First-principles data

With ωB97M-V//r2SCAN+rVV10, we obtain for the reaction O-Hf(NEt2)3* + H → O-Hf(NEt2)2* + HNEt2 (ligand's removal by a hydrogen atom; following O-H* + Hf(NEt2)4 → O-Hf(NEt2)3* + HNEt2; the grafted Hf is bonded to one O and one OH of the surface) on α-cristobalite SiO2(101) with 4.9 Q3 silanols (single Si-OH) per nm² (1.63 nm² cell) (remark: not checked against measurements; a lower path may exist) a transition-state energy (relative to the separated reactants) of 0.47 eV, a reverse barrier (from the adsorbed products) of 0.94 eV and an overall barrier (largest rise from any state to a later one, desorption included) of 0.69 eV.